Calculated properties

According to ωB97M-V/SMD//B3LYP-D4, the second transition state for cleavage of the Al–O bond in the Al₂O₃ cluster model Al(OH)₂(H₂O)-OAl(OH)₂(H₂O) by H₂PO₄⁻ in water (3 further explicit waters, etchant at 1 mol/L, a path on which the metal first binds the new group; at this point: Al-O breaks) has an Al-O Wiberg bond order (bond to the leaving group) of 0.11.